DFT results

formula  case  functional  remark  result
layer of P adatoms on the (110) surface of CoSi$_{2}$ with mixed Co-Si termination  supercell area of 1.21 nm²  RPBE//rev-vdW-DF2  not checked against measurements  integral formation energy per adsorbate at 0.8 nm⁻², PH$_{3}$(g)/H$_{2}$(g) references -0.84 eV; integral formation energy per adsorbate at 2.5 nm⁻², PH$_{3}$(g)/H$_{2}$(g) references -0.74 eV; integral formation energy per adsorbate at 4.9 nm⁻², PH$_{3}$(g)/H$_{2}$(g) references -0.57 eV; integral formation energy per adsorbate at 9.9 nm⁻², PH$_{3}$(g)/H$_{2}$(g) references -0.45 eV; integral formation energy per adsorbate at 12.4 nm⁻², PH$_{3}$(g)/H$_{2}$(g) references -0.33 eV; integral formation energy per adsorbate at 14.8 nm⁻², PH$_{3}$(g)/H$_{2}$(g) references -0.17 eV
one Cu atom on free-standing monolayer 1H-MoS2 with one S vacancy in the upper face, at 4% biaxial tension  -  HSE06+rVV10 on r²SCAN+rVV10 geometries  not checked against measurements; the top is a crossing of two electronic states; from below, a trap on the path costs more to leave  ΔE‡ for downward passage through the sheet, relative to the landing site on the upper face 2.07 eV; through-sheet diffusion barrier from below, starting at the landing site 1.35 eV